First-principles data

With r2SCAN+rVV10, we obtain for monoclinic Tl₂H₂S (space group C2/m, monoclinic) a mean atoms-in-molecules (AIM) basin volume for Tl of 37.0 Å³, a mean atoms-in-molecules (AIM) basin volume for H of 10.5 Å³ and a mean atoms-in-molecules (AIM) basin volume for S of 26.4 Å³.
Calculations on tetragonal La₂Pt₄GaGe₃ (space group P-4m2, tetragonal) with r2SCAN meta-GGA yield a mean atoms-in-molecules (AIM) basin volume for La of 20.9 Å³, a mean atoms-in-molecules (AIM) basin volume for Pt of 23.0 Å³, a mean atoms-in-molecules (AIM) basin volume for Ga of 13.9 Å³ and a mean atoms-in-molecules (AIM) basin volume for Ge of 15.5 Å³.